Crystal, Space group, measured, Method, Result
orthorhombic SnCuCa, "Pnma, no. 62", -, PBE, volumetric mass density 5.47 g/cm3; signed distance to the hull of all other phases (positive above) -24 meV/atom; cohesive energy (E_coh) 3.33 eV per atom; total density of states (TDOS) at EF 0.47 per eV per atom
monoclinic Bi2Pd5, "C2/m, no. 12", -, r2SCAN, volumetric mass density 12.47 g/cm3; signed distance to the hull of all other phases (positive above) -8 meV/atom; cohesive energy (E_coh) 3.84 eV per atom; total density of states (TDOS) at EF 0.40 per eV per atom
tetragonal SmSF, "P4/nmm, no. 129", "density 6.49 g/cm³ (tetragonal PbFCl type, X-ray density)", r2SCAN, volumetric mass density 6.45 g/cm3; signed distance to the hull of all other phases (positive above) -48 meV/atom
trigonal MnPbTeO6, "P312, no. 149", MnPbTeO6 (kuranakhite): density 6.71 g/cm³, r2SCAN+rVV10, volumetric mass density 6.67 g/cm3; signed distance to the hull of all other phases (positive above) -32 meV/atom; cohesive energy (E_coh) 4.47 eV per atom
Cs2NaSmCl6, Fm-3m, -, r2SCAN+rVV10, volumetric mass density 3.50 g/cm3; signed distance to the hull of all other phases (positive above) -22 meV/atom
Si7O2N7H3, P1, -, PBEsol, volumetric mass density 2.24 g/cm3
cubic Al3Co4Mn, "Im-3m, no. 229", -, r2SCAN, volumetric mass density 6.82 g/cm3; signed distance to the hull of all other phases (positive above) 22 meV/atom; cohesive energy (E_coh) 4.54 eV per atom; total density of states (TDOS) at EF 0.44 per eV per atom
TiNi, P-3, "TiNi (phase not stated): density 6.45 g/cm³ (55-Nitinol, near-equiatomic)", r2SCAN, volumetric mass density 6.64 g/cm3; signed distance to the hull of all other phases (positive above) 34 meV/atom; total density of states (TDOS) at EF 0.70 per eV per atom
Mn3FeGaSe6, P63, -, r2SCAN, volumetric mass density 4.55 g/cm3; cohesive energy (E_coh) 3.66 eV per atom
rhombohedral IrLaH6, "R-3m, no. 166", -, PBE, volumetric mass density 7.16 g/cm3; signed distance to the hull of all other phases (positive above) -125 meV/atom; cohesive energy (E_coh) 3.56 eV per atom
CsBF4, P4/nmm, "CsBF4 (barite type, Pnma): density 3.305 g/cm³", PBE, volumetric mass density 3.31 g/cm3; signed distance to the hull of all other phases (positive above) 24 meV/atom; cohesive energy (E_coh) 4.95 eV per atom
cubic BiPtMn, "F-43m, no. 216", -, PBE, volumetric mass density 11.57 g/cm3; signed distance to the hull of all other phases (positive above) 181 meV/atom; cohesive energy (E_coh) 4.12 eV per atom; total density of states (TDOS) at EF 0.33 per eV per atom
tetragonal Au2PdMn, "I4/mmm, no. 139", -, PBE, volumetric mass density 14.05 g/cm3; signed distance to the hull of all other phases (positive above) -19 meV/atom; cohesive energy (E_coh) 3.60 eV per atom; total density of states (TDOS) at EF 0.34 per eV per atom
rhombohedral Zr3Ni2S6, "R3, no. 146", -, r2SCAN, volumetric mass density 4.78 g/cm3; signed distance to the hull of all other phases (positive above) -1 meV/atom; cohesive energy (E_coh) 5.51 eV per atom
tetragonal OsMgPb2O6, "I4/m, no. 87", -, r2SCAN, volumetric mass density 9.66 g/cm3; signed distance to the hull of all other phases (positive above) -6 meV/atom; cohesive energy (E_coh) 4.82 eV per atom; total density of states (TDOS) at EF 0.33 per eV per atom
monoclinic BeVO6As, "Cc, no. 9", -, r2SCAN, volumetric mass density 3.27 g/cm3; signed distance to the hull of all other phases (positive above) 13 meV/atom; cohesive energy (E_coh) 5.27 eV per atom
rhombohedral TaSr3NaAs4, "R3m, no. 160", -, PBE, volumetric mass density 4.72 g/cm3; signed distance to the hull of all other phases (positive above) 111 meV/atom; cohesive energy (E_coh) 3.67 eV per atom
tetragonal Zr4Sm2SrF24, "P4/mmm, no. 123", -, PBE0, volumetric mass density 3.02 g/cm3; signed distance to the hull of all other phases (positive above) 125 meV/atom
2H-LiTaS2, P63/mmc, -, BEEF-vdW, volumetric mass density 6.63 g/cm3
rhombohedral RbZn2BO3F2, "R32, no. 155", -, r2SCAN+rVV10, volumetric mass density 4.47 g/cm3; signed distance to the hull of all other phases (positive above) 58 meV/atom; cohesive energy (E_coh) 4.69 eV per atom
orthorhombic CdBiO2I, "Cmcm, no. 63", -, r2SCAN+rVV10, volumetric mass density 7.74 g/cm3; signed distance to the hull of all other phases (positive above) 29 meV/atom; cohesive energy (E_coh) 3.37 eV per atom
orthorhombic FeO (ferrous oxide), "Fddd, no. 70", FeO (Fm-3m): density 5.6 g/cm³ (293 K), r2SCAN+U, volumetric mass density 3.86 g/cm3; signed distance to the hull of all other phases (positive above) 128 meV/atom
cubic BiSe (bismuth monoselenide), "Fm-3m, no. 225", BiSe (P-3m1): density 7.98 g/cm³, r2SCAN+rVV10, volumetric mass density 8.45 g/cm3; signed distance to the hull of all other phases (positive above) 215 meV/atom; cohesive energy (E_coh) 2.77 eV per atom; total density of states (TDOS) at EF 0.74 per eV per atom
rhombohedral CdHgO2, "R-3m, no. 166", -, r2SCAN, volumetric mass density 8.71 g/cm3
tetragonal Co2VNbSb2, "I-42d, no. 122", -, PBE, volumetric mass density 8.09 g/cm3; signed distance to the hull of all other phases (positive above) 2 meV/atom; cohesive energy (E_coh) 4.86 eV per atom; total density of states (TDOS) at EF 0.95 per eV per atom
tetragonal MgRbP, "P4/nmm, no. 129", -, r2SCAN, volumetric mass density 2.91 g/cm3; cohesive energy (E_coh) 2.73 eV per atom
In2Cr3O12, R32, -, r2SCAN+U, volumetric mass density 3.21 g/cm3; signed distance to the hull of all other phases (positive above) -4 meV/atom
triclinic Cu2Na2Si4O11, "P-1, no. 2", -, PBE, volumetric mass density 2.79 g/cm3; signed distance to the hull of all other phases (positive above) 36 meV/atom; cohesive energy (E_coh) 5.40 eV per atom
hexagonal Mo3Cr3Rb2S6, "P-6, no. 174", -, r2SCAN+rVV10, volumetric mass density 4.61 g/cm3; signed distance to the hull of all other phases (positive above) 111 meV/atom; cohesive energy (E_coh) 4.40 eV per atom
Si3O5(OH)2, C2, Si3O5(OH)2 (silhydrite): density 2.14 g/cm³, r2SCAN+rVV10, volumetric mass density 2.37 g/cm3; signed distance to the hull of all other phases (positive above) 24 meV/atom; cohesive energy (E_coh) 5.79 eV per atom
TlScTe2, R-3m, -, PBE, volumetric mass density 6.52 g/cm3; signed distance to the hull of all other phases (positive above) -45 meV/atom; cohesive energy (E_coh) 3.67 eV per atom
cubic CrSeI, "F-43m, no. 216", -, r2SCAN+rVV10, volumetric mass density 5.31 g/cm3; signed distance to the hull of all other phases (positive above) 19 meV/atom; cohesive energy (E_coh) 3.36 eV per atom